[r2SCAN+U] MnO8P2Sr (C2/m): site magnetic moment (max.) = 2.54 μ_B, magnetisation μ0M = 0.00 T, ferromagnetic stabilization energy relative to the lowest competing magnetic order = -5 meV per magnetic atom